Computed values

* Langmuir–Hinshelwood step CH₃OH* + F* → CH₃O* + HF* on the (0001) surface of Ru precovered with 11.8 F per nm², 1.02 nm² cell: harmonic transition-state theory on optB88-vdW//rev-vdW-DF2 (remark: the same calculation in rev-vdW-DF2 missed its lab check on clean surfaces' barriers; only an estimate, as no saddle converged) log₁₀(k1/s⁻¹), forward step, per site with θ = 1 for each adsorbed reactant, T = 200 °C 2.8, log₁₀(k1/s⁻¹), forward step, per site with θ = 1 for each adsorbed reactant, T = 300 °C 4.6, log₁₀(k1/s⁻¹), forward step, per site with θ = 1 for each adsorbed reactant, T = 400 °C 5.8
* the reaction N2O* → NO* + N* on Rh(111) precovered with 9.9 CO per nm², 1.01 nm² cell: RPBE//rev-vdW-DF2 (remark: the barrier may be too high, as the path starts above the reactants' lowest state; the barrier may be too low, as DFT didn't follow the whole path; an earlier saddle may be higher) transition-state energy relative to the separately adsorbed products 1.15 eV, energy of the activated complex relative to the reactant in the gas phase 1.26 eV, difference in gas-referenced transition-state energy between the covered and clean surfaces (covered − clean) 0.67 eV
* 4H-SiC, phosphorus–oxygen defect pair (P_C–Oᵢ), 4H polytype, charge 0, spin 1/2, on the quasi-cubic site of C, about C1 symmetry, nucleus: P with 1 O at 1.56 Å and 3 Si at 2.11 to 2.14 Å, part of the defect, 2.91 Å from the atom with the most spin: PBEsol on HSE06 geometries (remark: this charge is never the stable one; probably depends on the cell's size; sensitive to the k-mesh) Voronoi atomic spin population ρ 0.057 electrons
* interstitial Ca in borosilicate glass at 4 B : 15 Si, charge 0, mean over cells' lowest sites: r2SCAN (remark: not checked against measurements; the glass is a bond-switching model) dissolution energy relative to bulk Ca -0.88 eV, solution energy relative to a free Ca atom -2.98 eV
* the aqueous reaction SiH(CH3)3 + H2O → Si(OH)(CH3)3 + H2, undissociated molecules at 1 mol/L in pure water, no explicit solvent: PBE0-D3(BJ)/SMD//B3LYP-D4 (remark: checked against only a few measurements) change in Gibbs energy on reaction at 25 °C -70.2 kJ/mol
* 3C-GaP, gallium-site platinum, charge +1, spin 1, about Cs symmetry, nucleus: P with 4 Ga at 2.35 to 2.36 Å, 5.96 Å from the atom with the most spin, mean of 2 alike: r²SCAN on HSE06 geometries (remark: the ground state is unsure; the isotropic part lacks core polarization) isotropic component of the phosphorus-31 hyperfine tensor 21.6 MHz, b(³¹P) (A∥ = a + 2b) 7.59 MHz
* aqueous conversion of [Cu(C2H4NO2)2(H2O)2] (octahedral, doublet, ligand bound by 2 amine N and 2 carboxyl O) to [Cu(C2H4NO2)2(H2O)] (square pyramidal, doublet, ligand bound by 2 amine N and 2 carboxyl O), balanced by liquid water; ligand, in any protonation state: glycinate: ωB97M-V/SMD//B3LYP-D4 with 12 explicit outer waters and a learned potential's vibrations (remark: not checked against measurements; unsure by about 10 kJ/mol) ΔG° at 25 °C 10.0 kJ/mol
* Ga-Zn-O in the amorphous phase (Ga:Zn at. ratio 1:1), O atom (bonded to 1 Ga and 3 Zn; 3.96 Å from the defect) at an O vacancy holding one H (charge -1; as H on metal; the missing O was bonded to 2 Ga and 1 Zn; nearest metals Ga at 1.8 Å, Ga at 1.8 Å, Zn at 2.4 Å, Zn at 3.0 Å and Zn at 3.3 Å): LAK on r²SCAN geometries (remark: such values missed their lab check; a learned potential made the glass; metals trap two of the electrons) NQCC C_Q for ¹⁷O 2.48 MHz
* WF6 adsorbed on β-Si3N4(0001) with 6.0 Si-H and 6.0 NH per nm², coverage 0.67 per nm², intact: RPBE-D3//r²SCAN+rVV10 (remark: not checked against measurements; the gap nearly closes, so it's sensitive to the cell and method) adsorption energy, negative when adsorption is favourable -0.35 eV
* hydroxylated m-HfO₂(1̄11) with terminal and bridging OH coverages of 2.3 and 2.3 nm⁻², Ta atom (bonded to 5 F, and to 2 O of the surface) of intact adsorbed TaF5, coverage 0.76 per nm²: HSE06 ΔSCF on r²SCAN+rVV10 geometries (remark: not checked against measurements; partly dissociated, with a bond stretched by over 18%; a bond of the surface opens; less sure for a transition metal in a compound) EB(Ta 4f7/2) − EB(Ta 4f7/2 of Ta bonded to 5 F in gas-phase TaF₅) -3.18 eV
* TaTiN₂ (space group I4₁/amd), diffusion of interstitial hydrogen, no tunneling, in the fastest direction, within the (001) plane: PBEsol + harmonic transition-state theory on rescaled r²SCAN geometries and vibrations (remark: not checked against measurements; the real crystal is probably full of vacancies, unlike this ideal one; most of the impurity would be trapped at vacancies, so a measured diffusivity would be lower) log₁₀ D (D in m²/s) at 100 °C -14.3, log₁₀ D (D in m²/s) at 400 °C -10.8, log₁₀ D (D in m²/s) at 800 °C -9.2, diffusion Ea (local Arrhenius slope, 400 °C) 0.59 eV, log10 of the diffusion pre-exponential factor D0 (m²/s) at 400 °C -6.4
* gaseous SbH(OSiMe3), name: hydrido(trimethylsiloxo)antimony: ωB97M-V//ωB97X-D3(BJ) (remark: not checked against measurements) adiabatic electron affinity Eea 1.36 eV
* IrO₂ (space group P4₂/mnm), vacancy-assisted zirconium migration, on Ir's site, paired with a vacancy of Ir: RPBE on r²SCAN geometries (remark: not checked against measurements; a structure wasn't relaxed in its final electronic state) binding energy of the solute–vacancy pair (positive values mean binding) 0.05 eV
* α-cristobalite SiO2(101) with 4.9 F per nm², ligand transfer F* + SiHCl(CH3)2 → H* + SiFCl(CH3)2, which hands H to a top Si atom (originally bonded to 3 O and 1 F), 1.63 nm² cell: transition-state theory on rev-vdW-DF2//r²SCAN+rVV10 (remark: r2SCAN+rVV10 missed its lab check on barriers) log10 of the gas-surface reaction rate per open site in s⁻¹ at 1 Torr and 150 °C, gas phase as the initial state -16.6, log10 of the gas-surface reaction rate per open site in s⁻¹ at 1 Torr and 250 °C, gas phase as the initial state -13.4, log10 of the gas-surface reaction rate per open site in s⁻¹ at 1 Torr and 350 °C, gas phase as the initial state -11.2, base-10 logarithm of the forward rate constant in s⁻¹ at 150 °C, with the adsorbed state as the initial state -8.6, base-10 logarithm of the forward rate constant in s⁻¹ at 250 °C, with the adsorbed state as the initial state -4.8, base-10 logarithm of the forward rate constant in s⁻¹ at 350 °C, with the adsorbed state as the initial state -2.2
* gas-phase dissociation SnCl3(hfac)⁺ → SnCl3⁺ + hfac, hfac: hexafluoroacetylacetonato: ωB97M-V//ωB97X-D3(BJ) (remark: not checked against measurements) reaction energy for dissociation at 0 K 1.80 eV
* reactant complex of the gas-phase silylation Ni(acac)2 + SiH2Cl2 → Ni(SiHCl2)(acac) + Hacac, triplet; Hacac: acetylacetone (enol), acac: acetylacetonate: ωB97M-V//ωB97X-D3(BJ) (ωB97X-V for some structures) (remark: not checked against measurements; a ground state's spin is unsure) relative enthalpy at 298 K (vs. separated reactants) -35.0 kJ/mol